Calculated properties

At the DFT (r2SCAN) level, triclinic SrGe$_{2}$O$_{5}$ [P$\bar{1}$] shows an enthalpy of formation of -2.3 eV per atom.

At the DFT-LDA level, a (10$\bar{1}$0)-oriented trigonal PtAgBi$_{2}$ surface [P$\bar{3}$m1] (d$_{slab}$ = 11.5 Å) shows an electron work function of 4.3 eV.

According to r2SCAN+SOC, a (001)-oriented orthorhombic La$_{2}$HfZrPt$_{2}$ surface [Ibam] (d$_{slab}$ = 7.0 Å) has a mean density of states in a window of roughly ±0.2 eV centred on E$_{F}$ of 1.177 states/eV per atom.

At the hybrid DFT (HSE06) level, a (100)-oriented orthorhombic La$_{3}$Pt$_{3}$Ni surface [Imm2] (d$_{slab}$ = 4.0 Å) (remark: doubtful: it includes the strain energy of another functional's geometry) shows a specific surface energy of 1.0 J/m2.

At the DD-RSH-CAM level, Cl$_{O}$ (site 2 of 3) in double perovskite Sr$_{2}$ScNbO$_{6}$ [P2$_{1}$/c] (site fraction 1/24) shows a computed HOMO-LUMO gap of 0.000 eV.

At the hybrid DFT (HSE06) level, Y2BiSbO8 [Cmmm] shows a computed direct band gap of 2.115 eV.

At the hybrid DFT (HSE06) level, neutral antisite Ti on the Hf sublattice in a sheet of HfTiSnS6 (calculated in a cell of 36 atoms) (remark: doubtful) shows an electron affinity (EA) of 5.6 eV.

At the DFT-LDA level, a (11$\bar{2}$0)-oriented rhombohedral K$_{2}$Na$_{2}$HgAs$_{2}$ surface [R$\bar{3}$m] (d$_{slab}$ = 10.6 Å) shows an electron affinity (EA) of 2.9 eV.